First-principles data

Formula, Space group, Case, lab value, Functional, Result
RuNiSi, P3m1, "platinum-on-ruthenium substitution (Pt_Ru) (next to 5 Ni, 3 Ru and 6 Si), 16.7% Pt doping", -, r2SCAN+rVV10, electronic density of states near the Fermi level (within about 0.4 eV) 0.553 states/eV per atom
MgZn2-type ScTc2, -, -, -, optB88-vdW, electronic density of states near the Fermi level (within about 0.4 eV) 0.952 states/eV per atom
L10 MnAl, -, -, "MnAl (τ, P4/mmm): ordered moment = 1.94 μB (for Mn)", r2SCAN, electronic density of states near the Fermi level (within about 0.4 eV) 0.520 states/eV per atom; spin polarization ratio near the Fermi energy -41.71 %; highest spin magnetic moment among all atomic sites 2.885 Bohr magnetons
Sc4Si3, I-43d, "arsenic-on-silicon substitution (As_Si), on 1 of 12 sublattice sites", -, rev-vdW-DF2, electronic density of states near the Fermi level (within about 0.4 eV) 0.604 states/eV per atom
rhombohedral V2O3, -, -, ordered moment = 1.2 μB (for V), vdW-DF-cx, electronic density of states near the Fermi level (within about 0.4 eV) 0.788 states/eV per atom; spin polarization ratio near the Fermi energy 48.72 %; highest spin magnetic moment among all atomic sites 1.172 Bohr magnetons
Nb3MoRu, C2/c, -, -, optB88-vdW, electronic density of states near the Fermi level (within about 0.4 eV) 0.589 states/eV per atom
1T-PdSe2, P-3m1, -, -, rVV10, electronic density of states near the Fermi level (within about 0.4 eV) 0.434 states/eV per atom
B2 VRu, Pm-3m, "molybdenum-on-ruthenium substitution (Mo_Ru), on 1 of 16 sublattice sites", -, LDA, electronic density of states near the Fermi level (within about 0.4 eV) 1.415 states/eV per atom
Ti2AgAl3, P3m1, -, -, HSE12s, electronic density of states near the Fermi level (within about 0.4 eV) 0.478 states/eV per atom
ordered Ta0.5Nb0.5C, P-3m1, "chlorine-on-carbon substitution (Cl_C) (next to 4 Nb and 1 Ta), on 1 of 16 sublattice sites", -, TPSS, electronic density of states near the Fermi level (within about 0.4 eV) 0.385 states/eV per atom
Ti4GaGe7, C2, "silicon-on-germanium substitution (Si_Ge) (site 1 of 5), on 1 of 28 sublattice sites", -, r2SCAN+rVV10+SOC, electronic density of states near the Fermi level (within about 0.4 eV) 0.270 states/eV per atom
PdAg3, Pmmn, -, -, PBEsol, electronic density of states near the Fermi level (within about 0.4 eV) 0.278 states/eV per atom
MnFe2Pt2Ni, P2/m, "silver-on-platinum substitution (Ag_Pt), on 1 of 16 sublattice sites", -, r2SCAN, electronic density of states near the Fermi level (within about 0.4 eV) 0.664 states/eV per atom; total spin moment per cell 0.000 Bohr magnetons; highest spin magnetic moment among all atomic sites 4.105 Bohr magnetons
Sc2TiMnSi2, P-4m2, "iron-on-manganese substitution (Fe_Mn), on 1 of 4 sublattice sites", -, PBEsol, electronic density of states near the Fermi level (within about 0.4 eV) 0.847 states/eV per atom; spin polarization ratio near the Fermi energy -4.41 %; total spin moment per cell 1.841 Bohr magnetons; highest spin magnetic moment among all atomic sites 1.353 Bohr magnetons
Au2CuSn, R3m, "lithium-on-gold substitution (Li_Au) (10-fold site), on 1 of 16 sublattice sites", -, r2SCAN, electronic density of states near the Fermi level (within about 0.4 eV) 0.303 states/eV per atom
Sc6Al2O, Fm-3m, "carbon-on-oxygen substitution (C_O), on 1 of 4 sublattice sites", -, r2SCAN, electronic density of states near the Fermi level (within about 0.4 eV) 0.921 states/eV per atom